{"compound": "gaseous GeH2(thf)", "system": "thf: tetrahydrofuran", "method": "PBE0-D3(BJ)", "shortest Ge-H bond length (center to ligand) [Å]": 1.591, "largest Ge-H separation between central Ge and a ligand H [Å]": 1.601, "r(Ge-O) between the central atom and the ligand [Å]": 2.141, "q_IAO of the central Ge [e]": 0.06, "Bader partial charge on the Ge centre [e]": 0.80}
{"compound": "wurtzite ZnO", "space_group": "P6₃mc, #186", "system": "Al_Zn–Na_Zn center, charge 0, atom: O with 1 Al at 1.75 Å, 2 Zn at 1.98 to 1.99 Å and 1 Na at 2.23 Å, 1.7 Å from the defect", "method": "PBEsol ΔSCF on r²SCAN geometries", "remark": "such values missed their lab check", "ΔE_B(O 1s) relative to the perfect crystal [eV]": 0.05}
{"compound": "free-standing (001) slab of polar orthorhombic (Pca21) Hf₀.₅Zr₀.₅O₂ with 6 cation layers", "system": "polar axis c, Hf and Zr in alternate planes, with 2 × (O replaced by NH) on each face per 26 Å² cell, faces named by its polarization as cut", "method": "one-shot HSE06 on r²SCAN+rVV10 orbitals and geometries", "remark": "not checked against measurements; the film left that phase as it relaxed, and what it became depends on the search; sensitive to the arrangement of H; the k-mesh can miss a band edge", "ionization potential (IP) on the positive-polarization side [eV]": 6.06, "ionization energy of the negative polar surface [eV]": 6.06, "electron affinity E_vac − E_C on the side with positive bound polarization charge [eV]": 1.49, "electron affinity of the negative polar surface [eV]": 1.49, "calculated VBM–CBM gap (counting any surface states) [eV]": 4.57}
{"compound": "a-SiO₂ (1.4 free OH nm⁻²)", "system": "etch step (*O)3SiF + H2O(g) → (*O)2SiF(OH) + *OH (H2O breaking the Si-O back bond), fourfold-coordinated Si, initially 1.58 Å from F and 1.62/1.64/1.66 Å from its O neighbors, 1.66 Å bond dissociates, 1.45 nm² simulation cell", "method": "r²SCAN+rVV10", "remark": "one patch of a glass that a learned potential made; one site of one small amorphous model; the surface is metastable, as it has a lower form", "d(Si–O) of the new bond in the product [Å]": 1.63, "d(O–H) of the new bond in the product [Å]": 0.97}
{"compound": "Σ73 (981)[-111] symmetric tilt grain boundary in fcc Al", "method": "r²SCAN + Landauer transport", "remark": "this method missed its lab check; a lower structure may exist; may depend on the cell's size", "specific resistance (resistance × area) [fΩ m²]": 0.230, "mean probability of electron backscattering at the interface [%]": 23.9, "Landauer conductance per unit area [×10¹⁵ S/m²]": 1.041}
{"compound": "p(2×1)-O/Mo(110) (0.5 ML, threefold hollow)", "system": "O atom (bonded to C, and to Mo of the surface) of intact adsorbed CoCp(CO)2, adsorption density 0.89 nm⁻²", "method": "RPBE ΔSCF on r²SCAN+rVV10 geometries", "remark": "its lab check passed, but had no case like this", "O 1s XPS peak position on a Fermi-referenced binding-energy scale calibrated with one measured line [eV]": 531.29}
{"compound": "gas-phase dissociative electron attachment e⁻ + Ge(OMe)4 → Ge(OMe)3⁻ + OCH3", "method": "ωB97M-V//ωB97X-D3(BJ)", "remark": "not checked against measurements", "thermochemical threshold at 0 K [eV]": 1.19}
{"compound": "P42/nmc tetragonal Hf₀.₅Zr₀.₅O₂, Ca on 3.12% of cation sites, compensating O vacancies on 1.56% of O sites", "system": "+1% biaxial strain relative to the polar phase's (111) plane, lowest-energy orientation for this phase, one Zr₁₆Hf₁₅CaO₆₃ SQS cell", "method": "DFT-LDA", "remark": "the same calculation in r2SCAN+rVV10 missed its lab check", "orientationally averaged static dielectric constant, clamped cell": 47.1, "static permittivity normal to the film at fixed strain, with its fourfold axis at about 55° to the film's normal": 35.4, "lowest principal static dielectric constant at constant strain": 20.7, "intermediate principal component of the static permittivity tensor (clamped)": 46.8, "largest principal static relative permittivity ε^S": 73.8}